| Compound | Space group | Theory | Remark | Formation energy [eV/atom] |
|---|---|---|---|---|
| Li4Cu2AgAl | R-3m | DFT-PBEsol | - | -0.04 |
| Tl2Ga2Se3Te | P3m1 | DFT (LDA) | doubtful: it includes the strain energy of another functional's geometry | -0.26 |
| YAlPAs | R3m | DFT (LDA) | - | -0.62 |
| In2PAs | P-4m2 | PW91 | - | -0.25 |